Computed values

| Compound | Space group | System | Theory | Remark | Result | observed |
|---|---|---|---|---|---|---|
| Cu1 Ga1 O4 Sc1 | R3m, no. 160 | - | PBEsol | - | ΔEf -2.10 eV per atom | - |
| C4 Ge2 Hf1 Si5 | Pmm2, no. 25 | biaxially strained by +0.8% in the (100) plane | PBE | - | longest Ge–X distance (X = first-shell neighbor) 2.421 Å; strain along the (100) plane normal -0.477 % | - |
| Hf1 Ni1 Si1 | F-43m, no. 216 | pressure: 8 GPa | PBEsol | - | mean atomic volume 15.0 Å³ per atom | - |
| O2 Si1 | C2, no. 5 | biaxially strained by -2% in the (001) plane | PBE | - | lattice constant a 7.511 Å; lattice constant b 11.83 Å; cell length c 5.002 Å; density 1.949 g/cm³; average nearest-neighbor distance 1.623 Å; smallest first-neighbour distance of oxygen 1.610 Å | unstrained O2 Si1 (phase not stated): density = 2.6 g/cm³ (298 K) |
| Ga2 O3 | R-3, no. 148 | uniaxial [0001] strain of -1.2% | SevenNet-0 (machine-learned potential) | - | strain energy per atom 0.964 meV/atom; axial stress under uniaxial loading (tensile positive) -2.448 GPa | - |
| CuSe | P4/nmm | - | PBEsol+D3(BJ) | - | electronic density of states near the Fermi level (within about 0.2 eV) 0.663 states/eV per atom; avg. Fermi velocity vF 4.861 10⁵ m/s | - |
| Ge1 N4 Si1 Sn1 | Pm, no. 6 | biaxially strained by -1.2% in the (100) plane | PBEsol | - | mean atomic volume 12.7 Å³ per atom | - |
| Si1 Sn1 | Fm-3m, no. 225 | - | PET-MAD-S 1.6 (machine-learned potential) | - | mean atomic volume 22.6 Å³ per atom | - |
| Re1 Se8 Ta1 W2 | Pmm2, no. 25 | - | optB88-vdW | doubtful: it includes the strain energy of another functional's geometry | ΔEf -0.49 eV per atom | - |
| O6 Ru1 Sn1 Sr2 | P4/mcc, no. 124 | - | PBE | - | electronic density of states near the Fermi level (within about 0.4 eV) 0.328 states/eV per atom; spin polarization around the Fermi energy -58.54 %; maximum spin magnetic moment on a single atom 1.425 μ_B; configurational energy (I4/m ordering taken as zero) -7.601 meV/atom | - |
| Hf2Ti2Si3Ge | Pm | - | PBE | - | ΔEf -0.73 eV per atom | - |
| Bi2 Pd1 S6 | C2/m, no. 12 | - | LDA | - | ΔEf -0.40 eV per atom | - |
| Ge1 Ni4 Si3 | Pm, no. 6 | biaxially strained by -1.2% in the (010) plane | PBEsol | - | electronic density of states near the Fermi level (within about 0.2 eV) 0.253 states/eV per atom; mean in-plane normal stress in the tension-positive convention -1.736 GPa | - |
| Al3 Cd1 Ga1 O8 Zn1 | R3m, no. 160 | +1.5% equibiaxial strain in (0001), other strain components zero | MACE-MPA-0 (machine-learned potential) | - | minimum optical phonon frequency ω_min at the Γ point (imaginary modes negative) 140.7 1/cm | - |
| F3 Rb1 Zn1 | Pm-3m, no. 221 | constrained to the RbCdF3 lattice | GW (G₀W₀@PBEsol) | - | computed bandgap 6.25 eV | - |
| Mg1 O4 Zn3 | P3m1, no. 156 | biaxially strained by +3% in the (0001) plane | r2SCAN | - | me* 0.23 m_0 | - |
| Al2 Ga1 N4 Sc1 | P4mm, no. 99 | uniaxial [100] strain of -2% | PBE | doubtful | total (electronic + ionic) dielectric constant 44.2 | - |
| Hf1 Mo1 N2 | P-3m1, no. 164 | - | PW91 | - | electronic density of states near the Fermi level (within about 0.2 eV) 0.269 states/eV per atom; avg. Fermi velocity vF 3.892 10⁵ m/s | - |
| N4 Nb3 Ta1 | Pm, no. 6 | - | PBE | - | lattice constant a 5.655 Å; lattice constant b 3.225 Å; cell length c 5.732 Å; density 8.193 g/cm³; average nearest-neighbor distance 2.053 Å; β angle of the conventional unit cell 90.46 deg | - |
| CaLaFe3O7 | Cmm2 | - | PBE+U | - | lattice constant a 11.31 Å; lattice constant b 11.57 Å; cell length c 5.371 Å | - |
| Al1 Ga2 N3 | P-3m1, no. 164 | - | PBE | - | Hill shear modulus 154.7 GPa; isotropic Young's modulus in the Voigt–Reuss–Hill (VRH) scheme 377.2 GPa; elastic stiffness coefficient c11 487.1 GPa; elastic stiffness coefficient c12 116.2 GPa; elastic stiffness coefficient c13 68.84 GPa | - |
| C2 Si1 W1 | P63mc, no. 186 | - | WC | - | electronic density of states near the Fermi level (within about 0.2 eV) 0.475 states/eV per atom | - |
| Zn2SSe | P3m1 | +1% biaxial strain in the (0001) plane | PBEsol | - | hole effective mass (harmonic mean over directions) 0.332 m_0; strain energy per atom 1.259 meV/atom; mean in-plane normal stress in the tension-positive convention 1.391 GPa | - |
| Mo1 O6 W1 | Pmm2, no. 25 | biaxially strained by +2% in the (010) plane | PBEsol | - | longest Mo–X distance (X = first-shell neighbor) 1.934 Å; strain along the (010) plane normal -0.709 % | - |